First-principles data

Calculations on interstitial H near the interface of SiO2 on relaxed Si0.25Ge0.75(001) (8.7 Å into the Si0.25Ge0.75 from interface 1, bonded to 1 Ge + 1 Si at charge +1, bonded to 1 Si at charge -1) with r2SCAN (remark: one site in one model; its depth differs with its charge; the same calculation in HSE06 missed its lab check) yield a Fermi level position above the Si$_{0.25}$Ge$_{0.75}$ VBM where the stable charge state changes between +1 and -1 of 0.24 eV.